H3PO4-promoted aqueous-phase hydrolysis of the Si-N linkage in the SiF3-N(CH3)SiH3 cluster representing SiCN, 3 additional explicit H₂O, etchant at 1 mol L⁻¹, associative reaction path | PBE0-D3(BJ)/SMD//B3LYP-D4 (remark: this method missed its lab check; no saddle was found, so a constrained structure stands in for it) | Gibbs free energy of the fifth transition state (Si–N bond cleavage) relative to the separated reactants at 25 °C 1.8 kJ mol⁻¹
OH⁻ attack on a SiF3-OSiH3 cluster representing SiO2 with Si–O bond rupture in aqueous medium, 4 additional explicit H₂O, etchant at 1 mol L⁻¹, associative reaction path | DLPNO-CCSD(T)/CBS//B3LYP-D4 plus ωB97M-V/SMD solvation (remark: this method missed its lab check) | Gibbs free energy of the fifth transition state (Si–O bond cleavage) relative to the separated reactants at 25 °C -17.9 kJ mol⁻¹ | relative Gibbs energy of the post-reaction complex (25 °C, separated reactants as zero) -63.6 kJ mol⁻¹